Simulation summary

[B3LYP-D4/C-PCM with no outer waters] [Al(NH2OH)(H2O)5]³⁺ in aqueous solution, octahedral, singlet, ligand bound by 1 O on N, protonated at amine N; ligand, in any protonation state: hydroxylamine: bond length from Al to the ligand's O on N = 1.834 Å, shortest Al–O(aqua) bond length = 1.915 Å, max. aluminum–water bond length r(Al–Ow) = 1.930 Å
[PBEsol on r²SCAN+rVV10 geometries] ferroelectric t-PbTiO3(001) (P4mm) between (001)-oriented platinum plates with no voltage across them, 17 cation planes thick, ending in PbO, fcc Pt strained to fit the film, abrupt single-domain model, with La in place of all the outermost cations at its top interface, polarized away from the top interface (remark: not checked against measurements; a band edge is near the Fermi level in r2SCAN+rVV10, so carriers may spill into the film): Δ(E_CBM − EF) at the top interface relative to the stoichiometric termination = 0.43 eV
[PBEsol on r²SCAN+rVV10 geometries] Ruddlesden-Popper Ba3Hf2O7, (001) film at +2% biaxial strain, space group I4/mmm, the ideal Ruddlesden-Popper cell's axes a ≤ b (remark: not checked against measurements; functionals give different space groups): mean Z*aa(Ba) = 2.60 e, average Born effective charge of Ba along the b axis = 2.60 e, average Born effective charge of Ba along the c axis = 2.93 e, mean Z*aa(Hf) = 5.64 e, average Born effective charge of Hf along the b axis = 5.64 e, average Born effective charge of Hf along the c axis = 5.53 e
[transition-state theory on PBE0-D3(BJ)] gas-phase reaction BCl2(StBu) → BCl2(SH) + Me2C=CH2 (remark: not checked against measurements): lg(k∞/s⁻¹) at T = 200 °C = -8.1, lg(k∞/s⁻¹) at T = 300 °C = -4.2, lg(k∞/s⁻¹) at T = 400 °C = -1.4
[r²SCAN+rVV10] polar orthorhombic (Pca21) HfO2 with Ce on 6.25% of the cation sites, with the dopants filling adjacent cation planes in turn, normal to the polar phase's c axis, stress-free, Hf30Ce2O64 cell, single domain, axis 1 the long one and 3 along the polarization as counted from fluorite (remark: not checked against measurements): elastic constant C44 = 96 GPa, elastic constant C55 = 93 GPa, elastic constant C66 = 134 GPa
[HSE06 on r²SCAN geometries] a-InGaZnO (In:Ga:Zn = 1:3:6), Zn atom (bonded to 4 O; 3.72 Å from the defect) at an O vacancy holding one H (charge -1; as H on metal; the missing O was bonded to 1 Ga and 3 Zn; nearest metals Ga at 1.7 Å, Zn at 2.0 Å, Zn at 2.7 Å, Zn at 3.1 Å and Zn at 3.2 Å) (remark: such values missed their lab check; a learned potential made the glass; it may ionize in a larger cell; metals trap two of the electrons, and in HSE06 such forms are almost never as stable as charge +1; the sign means little, as η is near 1): C_Q (e²qQ/h) of ⁶⁷Zn = -33.1 MHz
[ωB97X-D3(BJ)] gaseous GaCl(OH)⁻, singlet, anion of: chloro(hydroxo)gallium: Ga Hirshfeld charge = -0.07 e, Cl Hirshfeld charge = -0.52 e, q_Hirshfeld(OH) = -0.41 e
[CCSD(T)//ωB97X-D3(BJ)] Co(CO) + Cl⁻ channel of DEA to gaseous CoCl(CO) (remark: not checked against measurements): thermodynamic energy threshold E_thr at 0 K = 1.12 eV
[r²SCAN+rVV10] single Mn atom on a pristine 2D InSe sheet, one monolayer thick and freestanding, adsorption site, 64-atom periodic sheet (remark: the spin state depends on the k-mesh): HOMO energy relative to the vacuum level on the atom's side = -4.13 eV, E_LUMO vs. vacuum level on the side with the atom = -3.90 eV
[PBE0-D3(BJ)] gas-phase reaction Mo(EtCp)(CO)2(NO) → Mo(EtCp)(CO)2 + NO (remark: not checked against measurements; a ground state's spin is unsure): BDE_298 = 337.4 kJ/mol, molar reaction entropy Δ_rS_m at 298 K and 1 bar = 174 J/(mol K)
[rev-vdW-DF2] (110) facet of CoSi2, Co/Si-terminated, with adsorbed NH2, slab area 1.21 × 10⁻¹⁴ cm² per cell (remark: not checked against measurements; the surface itself rearranges; at best metastable in rev-vdW-DF2; a forced packing, past saturation): ΔEf per adsorbate at 14.8 nm^-2 vs. NH3(g) and H2(g), mean = 0.01 eV
[HSE06 ΔSCF on r²SCAN geometries] melt-quenched amorphous InGaZnO4 (quench rate 3 K/ps), O atom (neighbours Zn at 1.99 Å (which has 4 O), In at 2.04 Å (4 O), In at 2.10 Å (5 O); 2.31 Å from the defect) at an O vacancy (charge +2; the missing O was bonded to 2 In, 1 Ga and 1 Zn; nearest metals In at 2.3 Å, Zn at 2.4 Å, In at 2.4 Å, Ga at 2.7 Å and Zn at 3.2 Å) (remark: not checked against measurements; a learned potential made the glass; without the cell's charged background, about 0.2 eV higher per unit of positive charge): O 1s chemical shift in binding energy, referenced to the average of all O sites in the defect-free film = 0.42 eV